{"compound": "GaNiCr₄C₂", "space_group": "P6̄m2", "system": "+0.75% uniaxial deformation along [112̄0]", "method": "GGA-PBEsol", "R at 589 nm [%]": 60.13, "RI at 589 nm": 3.328, "589 nm extinction coefficient": 3.829, "RI at 193 nm": 1.631, "193 nm extinction coefficient": 2.866}
{"compound": "SnZn₂Ni₃", "space_group": "P3̄m1", "system": "+2.4% [112̄0]/[0001] shear strain", "method": "r²SCAN", "D(E) averaged from about 0.2 eV below to about 0.2 eV above EF [states/eV per atom]": 0.485, "strain energy [meV atom⁻¹]": 0.923, "τ_shear [GPa]": 0.921}
{"compound": "MgLuCu2", "space_group": "Fm-3m", "method": "HSE", "D(E) averaged from about 0.2 eV below to about 0.2 eV above EF [states/eV per atom]": 0.629, "mean Fermi speed [10⁵ m/s]": 6.280}
{"compound": "Ba2Pt2Pd2As3", "space_group": "I-4m2", "method": "r²SCAN", "average volume per atom [Å³/atom]": 22}
{"compound": "Zn₅MgS₄Se₂", "space_group": "P3m1", "system": "under 1 GPa", "method": "BLYP", "orientationally averaged effective hole mass (harmonic average) [m0]": 0.426}
{"compound": "Mn₂WV₂", "space_group": "R3̄m", "method": "GGA-PBEsol", "bulk modulus B0 [GPa]": 264}
{"compound": "C10H12N2O8S2", "space_group": "P-1", "method": "r2SCAN+D3(BJ)", "remark": "doubtful", "electron band mass [m0]": 5.92}
{"compound": "Mo4S6TeSe", "space_group": "Pm", "method": "rev-vdW-DF2", "ΔEf [eV per atom]": -0.9}